DFT results

1. VTe<sub>2</sub> [P-6m2]: HSE06 hybrid DFT (remark: doubtful: it includes the strain energy of another functional's geometry) formation energy -0.47 eV per atom
2. Hf<sub>2</sub>InN [R3m]: RPA@r2SCAN formation energy -1.02 eV per atom
3. Hf2ZrNi4Ge2Si2 [Immm]: PET-OMat-S (machine-learned potential) formation energy -0.80 eV per atom
4. Ti<sub>3</sub>PtSi<sub>4</sub> [Pm]: r2SCAN meta-GGA formation energy -0.60 eV per atom
5. C9Si7 [P3m1]: OFR2 (remark: doubtful: it includes the strain energy of another functional's geometry) formation energy 0.48 eV per atom
6. In<sub>6</sub>BSb<sub>7</sub> [R3]: r2SCAN meta-GGA formation energy -0.10 eV per atom
7. scheelite-type BaMoO<sub>4</sub>: HSE06 hybrid DFT formation energy -2.62 eV per atom; vs measured: formation enthalpy = -370 kcal/mol (298 K)
8. HfTa<sub>2</sub>WC<sub>3</sub> [R3m]: vdW-DF-C09 (remark: doubtful: it includes the strain energy of another functional's geometry) formation energy -0.61 eV per atom
9. PbCrF<sub>6</sub> [R-3m]: GGA-PBEsol formation energy -2.44 eV per atom
10. Ga3In4As4Sb3 [R3m]: DFT-LDA (remark: doubtful: it includes the strain energy of another functional's geometry) formation energy -0.19 eV per atom
11. Mg<sub>2</sub>FeH<sub>6</sub> [Fm-3m]: DFT-LDA formation energy -0.50 eV per atom; vs measured: formation enthalpy = -232.2 kJ/mol, or -0.2674 eV/atom
12. Rh<sub>4</sub>CoAl<sub>5</sub> [P4/mmm]: r2SCAN meta-GGA (remark: doubtful: it includes the strain energy of another functional's geometry) formation energy -1.05 eV per atom
13. Zr<sub>2</sub>IrNi<sub>3</sub>Si<sub>4</sub> [P-4m2]: PET-OMat-S (machine-learned potential) formation energy -0.85 eV per atom
14. TiP-type HfAs: GGA-PBEsol formation energy -1.05 eV per atom
15. V<sub>4</sub>Al<sub>23</sub> [P6<sub>3</sub>/mmc]: SevenNet-0 (machine-learned potential) formation energy -0.19 eV per atom
16. SrMnCl<sub>4</sub> [P2/m]: r2SCAN meta-GGA (remark: doubtful: it includes the strain energy of another functional's geometry) formation energy -2.13 eV per atom